With DFT-r2SCAN, we obtain for tetragonal Cu2GaAlSe4 (#82) a rigidity modulus of 32 GPa and an E of 83 GPa.

Calculations on trigonal Sr9Sn3N2 (#164) with DFT-HSE06 yield a calculated VBM–CBM gap of 0.0 eV.

With r2SCAN+rVV10, we obtain for rhombohedral ZnGaSbTe (#160) a calculated VBM–CBM gap of 0.9 eV.

With DFT-HSE06, we obtain for langasite-type La3Ga5SnO14 a calculated direct band gap of 5.27 eV. When La3Ga5SnO14 (P321) is measured, the band gap is 4.6 eV (langasite family).

Calculations on tetragonal barium molybdate with DFT-r2SCAN yield a mass density of 4.91 g/cm³, an energy above the convex hull of competing phases of -116 meV atom⁻¹ and an E_coh per atom of 5.93 eV atom⁻¹. In the lab, it shows a density of 4.975 g/cm³ (scheelite).

Calculations on hexagonal ScZr (#187) with r2SCAN+rVV10 yield a mass density of 4.77 g/cm³, an energy above the convex hull of competing phases of 40 meV atom⁻¹, an E_coh per atom of 5.07 eV atom⁻¹ and a DOS at the Fermi level of 1.26 per eV per atom.

With r2SCAN+rVV10, we obtain for HgIn2Te4 (I-42m) an Eb (hydrogenic donor) of 6.4 meV, an orbit radius of a donor electron in the hydrogenic model of 78.1 angstrom and an effective static dielectric constant seen by a point charge of 14.4.

Calculations on C in an interstitial position (C_i) in monoclinic Y5ZrN6 (#12) with DFT-r2SCAN yield a binding energy of a single interstitial C atom of -2.62 eV, a relaxation volume of one C interstitial of 13.1 Å^3 and a change in the cell's net magnetic moment due to a single carbon interstitial of 0.00 μ_B.

With r2SCAN+U, we obtain for the (110) surface of MnTeO3 (Pnma) a surface energy of 0.5 J m⁻².

Calculations on monoclinic Ba15Ti24SnO64 (#8) with DFT-r2SCAN yield a magnetic moment of 0.0 μB/atom.

Calculations on CaPt5 (P6/mmm) with DFT-r2SCAN yield a ΔHf of -0.6 eV atom⁻¹.

With DFT-r2SCAN, we obtain for tetragonal tungsten digermanide (#139) a mass density of 12.10 g/cm³, an energy above the convex hull of competing phases of 129 meV atom⁻¹, an E_coh per atom of 5.11 eV atom⁻¹ and a DOS at the Fermi level of 0.20 per eV per atom. When WGe2 (I4/mmm) is measured, the density is 12.1 g/cm³ (MoSi2 type, X-ray density, Ge-rich limit of homogeneity range, X-ray powder diffraction).

With DFT-r2SCAN, we obtain for hexagonal ZrRuSi (#189) a ΔHf of -1.0 eV atom⁻¹.

Calculations on the (211) surface of NaLaPb2 (P4/mmm) with DFT (LDA) yield a surface energy of 0.7 J m⁻².

Calculations on orthorhombic Mg2CdSeS2 (#36) with derived from HSE06, and from the study of doping limits (r2SCAN+rVV10, against HSE06's band edges) yield a width of the Fermi-level window between the doping limits of 3.39 eV.

With DFT-r2SCAN, we obtain for the (11-1) surface of Na2ZrS3 (C2/m) a surface energy of 0.6 J m⁻².

Calculations on monoclinic Lu15BiO16Se8(130) surface (#8) with DFT-r2SCAN yield a surface energy of 0.9 J m⁻².

Calculations on 4H-BaMnO3 (P63/mmc) with DFT-r2SCAN yield an elongation ratio of the Wulff shape of 1.26, a flatness of the equilibrium crystal habit of 1, a surface area fraction of the dominant form on the equilibrium crystal shape of 48 %, an area-averaged γ of the equilibrium crystal shape (ECS) of 1.06 J m⁻², a 5 nm particle formation energy of -2.500 eV atom⁻¹ and a Wadell sphericity of the Wulff polyhedron of 0.93.

With r2SCAN+rVV10, we obtain for zinc-blende GaAs (F-43m) a mass density of 5.34 g/cm³, an energy above the convex hull of competing phases of -441 meV atom⁻¹ and an E_coh per atom of 3.49 eV atom⁻¹. In experiments on it, the density is 5.3 g/cm³ (zincblende, 300 K) and the cohesive energy is 3.26 eV per atom (bulk 3D crystal).

With DFT-r2SCAN, we obtain for the (111) surface of Ir7Pt (Fm-3m) a surface energy of 2.4 J m⁻².

With DFT-r2SCAN, we obtain for cubic V3Mn4Al (#229) a ΔHf of -0.3 eV atom⁻¹.

With DFT-r2SCAN, we obtain for the (100) surface of PdSe2 (Pa-3) a r2SCAN-calculated energy of nondissociative adsorption of H2O of -0.21 eV.

Calculations on the (111) surface of L12 CoNi3 (Pm-3m) with RPBE yield a DFT (RPBE) adsorption energy for H* of -0.35 eV, a DFT (RPBE) adsorption energy for S* of -1.57 eV and a difference in energy of adsorption (H minus S) at the GGA-RPBE level of 1.22 eV.

With DFT-r2SCAN, we obtain for triclinic YWN2 (#2) a ΔHf of -1.1 eV atom⁻¹.